Calculated properties

At the OFR2 level, Ru₅Pt [P6̄m2] shows a theoretical band gap Eg of 0.00 eV.

According to DFT-PBEsol, YPdSi₂ [R3̄m] (remark: without LO-TO splitting) has a highest phonon wavenumber at q = 0 (without LO–TO splitting) of 312 cm^-1.

According to DFT (LDA), Cs3Li3As2 [R-3m] has an elastic stiffness constant C33 of 26.80 GPa, an elastic stiffness constant C44 of 8.82 GPa, a ν (Hill average) of 0.350, a polycrystalline longitudinal sound velocity of 2.607 km s⁻¹, a speed of sound (shear waves, polycrystal) of 1.251 km s⁻¹ and a Debye temperature ΘD from the average sound velocity of 133.6 K.

At the DFT (r2SCAN) level, In2AlP2As [P3m1] shows a minimum optical phonon frequency ω_min at the Γ point (imaginary modes negative) of 51.47 cm^-1, an average lattice thermal conductivity at 300 K of 35.76 W m⁻¹ K⁻¹, a basal-plane (⊥ c) lattice thermal conductivity at T = 300 K of 38.49 W m⁻¹ K⁻¹, a lattice contribution to the c-axis thermal conductivity at 300 K of 30.31 W m⁻¹ K⁻¹ and a directionally averaged lattice thermal conductivity at 300 K without isotope scattering of 35.88 W m⁻¹ K⁻¹.

According to GAM, RbO2Cl [C2/c] has a mean electronic dielectric constant ε∞ of 2.244 and a directionally averaged long-wavelength refractive index of 1.498.

At the Stillinger-Weber (force field) level, ordered CdSe₀.₄Te₀.₆ [R3m] shows a minimum optical phonon frequency ω_min at the Γ point (imaginary modes negative) of 32.67 cm^-1.

At the EAM (force field) level, CoCu₃ [R3̄m] (in the CoPt₃ lattice) (remark: without LO-TO splitting) shows a highest phonon wavenumber at q = 0 (without LO–TO splitting) of 201 cm^-1.

According to DD-r2SCANH, YScLu₄Ta₂O₁₄ [C2/m] has a theoretical band gap Eg of 5.65 eV.

At the TM level, ordered Ga₀.₅Al₁.₅NAs [P3m1] shows an electronic density of states near the Fermi level (within about 0.2 eV) of 0.082 states/eV per atom.

At the TASK level, BaCaCdO3 [Cmcm] shows a hole effective mass mh* harmonically averaged over directions of 2.208 mₑ.

According to r2SCAN+D3(BJ), Sb₂S₃ (diantimony trisulfide) [P2₁/c] has a calculated density of 4.327 g/cm³, an average nearest-neighbor distance of 2.464 Å, a lattice parameter a of 4.252 Å, a cell parameter along the b axis of 9.821 Å, a lattice parameter c of 13.16 Å and a conventional-cell β of 108.3 °. Experiment gives Sb2S3 (stibnite, Pnma) a density of 4.63 g/cm³ (calculated from X-ray cell).

At the hybrid DFT (HSE06) level, Sr₄CdPbP₂As₂ [Pm] shows an electron effective mass m* of 0.28 mₑ.

According to hybrid DFT (HSE06), NbAgGa₂ [P4/mmm] has an electronic density of states near the Fermi level (within about 0.2 eV) of 0.210 states/eV per atom.

According to PET-OMat-S (machine-learned potential), ordered Sr₀.₅Ca₀.₅Ir₂Ge₂ [Cmmm] ((001) in-plane biaxial strain of +1.5%, no out-of-plane cell relaxation) (remark: without LO-TO splitting) has a highest phonon wavenumber at q = 0 (without LO–TO splitting) of 240 cm^-1.

According to DFT (r2SCAN), Al2In2N2PAs [P1] has a calculated density of 4.944 g/cm³, an average nearest-neighbor distance of 2.112 Å, a lattice parameter a of 5.267 Å, a cell parameter along the b axis of 5.273 Å, a lattice parameter c of 6.109 Å and an average bond length from In to its 2 closest atoms of 2.233 Å.

At the PET-MAD-S 1.6 (machine-learned potential) level, CaCd5As4 [P-3m1] shows an elastic stiffness constant C11 of 85.53 GPa, an elastic stiffness constant C12 of 53.02 GPa, an elastic stiffness constant C13 of 32.36 GPa, an elastic stiffness constant C33 of 88.11 GPa and an elastic stiffness constant C44 of 7.85 GPa.